With optB86b-vdW, we obtain for V_Ge^0 in Ge3Si3N8 (space group P-6) (28-atom cell, μi = μi(pure element)) (remark: doubtful: it includes the strain energy of another functional's geometry) a defect formation energy of 8.94 eV. Calculations on H_i^0 in SnSi7C8 (space group F-43m) (32-atom cell, μi = μi(pure element)) with LDA yield a defect formation energy of 2.38 eV. With LDA, we obtain for Se_Te^0 (6-fold site) in PbGe2SeTe2 (space group P3m1) (24-atom cell, μi = μi(pure element)) (remark: doubtful: it includes the strain energy of another functional's geometry) a defect formation energy of -0.02 eV. With MACE-MPA-0 (machine-learned potential), we obtain for V_Mo^0 in molybdenum disilicide (space group Fmmm) (Si-rich chemical potentials, 27 atoms per supercell, biaxial ε∥ = +0.75% in (110)) a defect formation energy of 1.65 eV. Calculations on a neutral Ti-on-Y antisite (next to 1 Ge, 4 Si and 4 Ti) in Y2Ti2GeSi (space group P4mm) (24-atom cell, from the pure elements) with LDA yield a defect formation energy of 0.71 eV. Calculations on V_Se^0 in PtSSe (space group P21/m) (24-atom cell, μi = μi(pure element)) with rev-vdW-DF2 (remark: doubtful: it includes the strain energy of another functional's geometry) yield a defect formation energy of 2.00 eV. Calculations on Al_Ga^0 in AlGaO3 (space group R-3) (40-atom cell, μi = μi(pure element)) with PBE (remark: doubtful: it includes the strain energy of another functional's geometry) yield a defect formation energy of -3.10 eV. Calculations on S_Se^0 (next to 3 Cd and 1 Zn) in Zn5CdS3Se3 (space group P3m1) (36-atom cell, μi = μi(pure element)) with r2SCAN yield a defect formation energy of -0.34 eV.